crystal & system & theory & remark & HOMO energy relative to the vacuum level on the atom's side [eV] & LUMO energy referenced to vacuum at the atom-bearing face [eV] \\
\hline
single W atom on suspended single-layer 1H-WS$_2$ with one V_S in the top face & landing site when arriving from above, periodic 80-atom sheet & HSE06+rVV10 on r²SCAN+rVV10 geometries & - & -5.33 & -3.94 \\
Ag adatom on free-standing single-layer hexagonal BN with an SW defect & landing site when arriving from above, periodic 72-atom sheet & r²SCAN+rVV10 & the atom heals the defect & -4.52 & -3.22 \\
one Ag atom on a suspended 1H-MoS$_2$ monolayer having a single upper-face S vacancy, with 6% biaxial tensile strain & landing site when arriving from above, periodic 80-atom sheet & r²SCAN+rVV10 & - & -5.61 & -5.21 \\
one K atom on a substrate-free 1T-HfS$_2$ single layer with an isolated S vacancy in the upper atomic plane of S & landing site when arriving from above, periodic 47-atom sheet & HSE06+rVV10 on r²SCAN+rVV10 geometries & - & -4.19 & -3.92 \\
single Hf atom on suspended single-layer 1H-WS$_2$ with one V_S in the top face & landing site when arriving from above, periodic 80-atom sheet & HSE06+rVV10 on r²SCAN+rVV10 geometries & - & -5.56 & -3.48 \\
Ag (single atom) / free-standing pristine 1L 1H-WS$_2$ & adsorption geometry, 81-atom sheet under periodic boundary conditions & r²SCAN+rVV10 & - & -4.41 & -3.93 \\
one Ag atom on free-standing pristine monolayer 1H-MoSe2 & where it lands, in a periodic sheet of 81 atoms & HSE06+rVV10 on r²SCAN+rVV10 geometries & - & -4.39 & -3.76 \\
h-BN monolayer, free-standing, with a 21.8° tilt grain boundary of 5- and 7-membered rings with like-atom B-B bonds, and one Pt atom & landing site when arriving from above, periodic 96-atom sheet & HSE06+rVV10 on r²SCAN+rVV10 geometries & the cell has a second, opposite boundary & -5.73 & -2.32 \\
single Bi atom on suspended single-layer 1H-MoSe$_2$ with one V_Se in the top face & landing site when arriving from above, periodic 80-atom sheet & r²SCAN+rVV10 & - & -5.37 & -5.08 \\
one Bi atom on substrate-free monolayer 1H-MoS$_2$ with a Mo-centred vacancy complex that includes all six S neighbours, three from each face & adsorption geometry, 74-atom sheet under periodic boundary conditions & HSE06+rVV10 on r²SCAN+rVV10 geometries & - & -5.86 & -5.38 \\
one Ni atom on free-standing monolayer h-BN with a six-atom hole (one ring) whose 6 rim atoms each carry one H & where it lands, in a periodic sheet of 72 atoms & r²SCAN+rVV10 & - & -4.46 & -2.00 \\
single Ti atom on freestanding 1H-MoS$_2$ monolayer with two adjacent S vacancies in the top S layer & landing site when arriving from above, periodic 79-atom sheet & HSE06+rVV10 on r²SCAN+rVV10 geometries & - & -5.98 & -4.52 \\
Ag/1H-WSe$_2$ free-standing monolayer with a four-Se vacancy cluster made of two adjacent empty columns (one Ag atom) & adsorption geometry, 77-atom sheet under periodic boundary conditions & r²SCAN+rVV10 & - & -4.88 & -4.45 \\
one Cr atom on a substrate-free 1T-PtSe$_2$ single layer with an isolated Se vacancy in the upper atomic plane of Se & landing site when arriving from above, periodic 47-atom sheet & r²SCAN+rVV10 & - & -5.32 & -5.21 \\
single Zr atom on defective monolayer h-BN (free-standing, single N vacancy) & landing site when arriving from above, periodic 71-atom sheet & HSE06+rVV10 on r²SCAN+rVV10 geometries & - & -3.81 & -2.66 \\
one gallium atom on an unsupported, defect-free monolayer of 1T-PtSe$_2$ & adsorption geometry, 48-atom sheet under periodic boundary conditions & HSE06+rVV10 on r²SCAN+rVV10 geometries & the spin state depends on the k-mesh & -4.58 & -4.14 \\
one Pb atom on suspended single-layer 1H-MoS$_2$ with a vacancy cluster of one Mo plus three nearest-neighbour S atoms, cut from the top face & landing site when arriving from above, periodic 77-atom sheet & r²SCAN+rVV10 & - & -5.22 & -4.82 \\
one W atom on free-standing monolayer 1H-MoSe2 with a vacancy of one Mo and all its six Se neighbours & where it lands, in a periodic sheet of 74 atoms & r²SCAN+rVV10 & - & -5.37 & -4.71 \\
one W atom on free-standing monolayer h-BN with a single B vacancy, at 6% biaxial tension & where it lands, in a periodic sheet of 71 atoms & r²SCAN+rVV10 & - & -4.02 & -2.14 \\
one Pd atom on free-standing monolayer 1H-MoSe2 with a vacancy of one Mo and all its six Se neighbours & where it lands, in a periodic sheet of 74 atoms & r²SCAN+rVV10 & - & -5.37 & -5.06 \\
single Ir adatom on free-standing pristine monolayer 1H-MoS$_2$ under 6% biaxial tensile strain & adsorption geometry, 81-atom sheet under periodic boundary conditions & r²SCAN+rVV10 & - & -5.76 & -5.28 \\
one Mg atom on free-standing pristine monolayer 1T-HfS2 & where it lands, in a periodic sheet of 48 atoms & HSE06+rVV10 on r²SCAN+rVV10 geometries & the spin state depends on the k-mesh & -4.51 & -4.26 \\
Fe single atom on freestanding 1H-MoS$_2$ (monolayer) with a 21.8° tilt grain boundary of 5-7 dislocation cores and S-S bonds & adsorption geometry, 120-atom sheet under periodic boundary conditions & HSE06+rVV10 on r²SCAN+rVV10 geometries & the cell has a second, opposite boundary & -5.79 & -5.41 \\
single Au atom on suspended single-layer 1H-WSe$_2$ with one V_Se in the top face & landing site when arriving from above, periodic 80-atom sheet & HSE06+rVV10 on r²SCAN+rVV10 geometries & - & -4.64 & -3.90 \\
one aluminum atom on an unsupported, defect-free monolayer of 1T-HfSe$_2$ & adsorption geometry, 48-atom sheet under periodic boundary conditions & r²SCAN+rVV10 & the spin state depends on the k-mesh & -4.88 & -4.81 \\
one Sc atom on free-standing pristine monolayer 1H-MoTe2 & where it lands, in a periodic sheet of 63 atoms & r²SCAN+rVV10 & - & -3.65 & -3.47 \\
one Mg atom on free-standing pristine monolayer InSe & where it lands, in a periodic sheet of 64 atoms & HSE06+rVV10 on r²SCAN+rVV10 geometries & - & -4.48 & -3.74 \\
one Re atom on free-standing monolayer 1H-WSe2 with two Se vacancies, one in each face and as close as they can be & where it lands, in a periodic sheet of 79 atoms & HSE06+rVV10 on r²SCAN+rVV10 geometries & - & -4.77 & -3.84 \\
one Pt atom on free-standing monolayer GaSe with one Se vacancy in the upper face & where it lands from above, in a periodic sheet of 63 atoms & r²SCAN+rVV10 & - & -6.03 & -3.55 \\
one Ru atom on a substrate-free 1T-PtSe$_2$ single layer with an isolated Se vacancy in the upper atomic plane of Se & landing site when arriving from above, periodic 47-atom sheet & HSE06+rVV10 on r²SCAN+rVV10 geometries & - & -6.01 & -4.09 \\
lone Cr atom on free-standing trigonal-prismatic (1H) monolayer MoS$_2$ with two O replacing the stacked S pair of one column & adsorption geometry, 81-atom sheet under periodic boundary conditions & HSE06+rVV10 on r²SCAN+rVV10 geometries & - & -5.44 & -4.01 \\
one lithium atom on an unsupported, defect-free monolayer of 1T-PtS$_2$ & adsorption geometry, 48-atom sheet under periodic boundary conditions & HSE06+rVV10 on r²SCAN+rVV10 geometries & the spin state depends on the k-mesh & -4.57 & -3.90 \\